Bi$_2$Sn$_3$Se$_3$Te$_3$ in C2/m, under biaxial strain of +1% in the (010) plane by DFT-HSE06 → near-Fermi-level density of states (DOS, window half-width ≈ 0.4 eV) 0.207 states/eV per atom
Hf6CoSe2 in P-62m by DFT-r2SCAN → unit-cell edge length a 7.438 Å, cell length c 3.494 Å, mass density 12.78 g/cm³, mean nearest-neighbour distance 2.702 Å, shortest Co nearest-neighbour distance 2.521 Å, first-shell Co bond distance (max.) 2.521 Å
UCo3 in R-3m, +3% biaxial strain in the (0001) plane by DFT-r2SCAN → V/N 13.3 Å³/atom
Sn$_3$MoSe$_8$, free-standing 2D crystal by v2-sregTM (remark: not the ground state) → calculated band-gap energy 0.00 eV
rock-salt niobium(IV) carbide in Fm$\bar{3}$m by MS-PBEl → calculated band-gap energy 0.00 eV; vs lab value: band gap = 0 eV (NaCl type, a metal, no gap)
Cu$_2$ZrSi in P6$_3$/mmc by MACE-MPA-0 (machine-learned potential) → bulk modulus B 157 GPa
Ag$_3$CoTi$_4$ in P4/mmm by HSE12 → calculated band-gap energy 0.00 eV
Hg3ZnS2Te2 in P3m1, -2.4% biaxial strain in the (0001) plane by DFT-PBEsol → V/N 27.4 Å³/atom
NbTaSr$_2$N$_2$O$_4$ in P4cc, at 7.5 GPa by DFT-r2SCAN → calculated E$_g$^dir 1.599 eV
Mg$_2$SnF$_6$ in P$\bar{6}$2m, -0.5% uniaxial deformation along [0001] by PET-OMat-S (machine-learned potential) → strain energy per atom 0.090 meV/atom, longitudinal stress in uniaxial tension (+) or compression (−) -0.404 GPa
BiZnPTe in R-3m, +1% biaxial strain in the (0001) plane by TPSSh → calculated band-gap energy 0.89 eV
CBr3F in Pnma, at 1.5 GPa by r2SCAN+D3(BJ) (remark: doubtful) → electron band mass 2.98 m_e
Pd$_3$Cr in I4/mmm by WC → net spin moment 0.68 μ_B/atom
Al$_2$NbV$_3$N$_2$ in P3m1, under biaxial strain of -1.5% in the (11$\bar{2}$0) plane by PET-OMat-S (machine-learned potential) → V/N 12.3 Å³/atom
IrBa$_3$O$_6$ in C2/m, under biaxial strain of +2.4% in the (010) plane by DFT-PBEsol → V/N 16.8 Å³/atom
ScWN3 in C2/m, on the lattice of YWN3 by DFT-HSE06 → mean nearest-neighbour distance 1.932 Å, ⟨d$_{NN}$⟩ (Sc site, 7-fold coordination) 2.402 Å